First-principles data

GeS2 [P2_1/c]
functional: PBEsol+D3(BJ)
computed band gap: 2.25 eV
observed: GeS2 (amorphous): optical gap = 3.07 eV (298 K, Tauc gap)

LiNbSO [C2/m]
functional: r2SCAN meta-GGA
remark: doubtful: the cells may differ in a second way, such as a distortion that only some of them made, so their differences needn't come from the stated change
computed band gap: 0.76 eV

MgTe [R-3m], 2D form, 2L
functional: HSE06+D3
computed band gap: 3.37 eV
observed: bulk MgTe (phase not stated): band gap = 3.5 eV (approximate value)

CrRu2Sn [Fm-3m]
functional: HSE06 hybrid DFT
remark: not the ground state
computed band gap: 0.00 eV

Sr4Au2N(100) surface [I4/mmm], 5.1 Å thin film
functional: HSE06 hybrid DFT
computed band gap: 0.00 eV

Li4UO5(110) surface [I4/m], 18.9 Å thin film
functional: HSE06 hybrid DFT
computed band gap: 4.07 eV

YCuS2 [P3m1], (11-20) surface, 7.7 Å film
functional: vdW-DF-cx
computed band gap: 1.66 eV

ZrNiGe [Pnma], (100) surface, 13.0 Å film
functional: GAM
computed band gap: 0.00 eV